DFT results

DFT (r2SCAN) predicts that Cd₃HgS₄ in Amm2, No. 38 has an average volume per atom of 26 A^3/atom.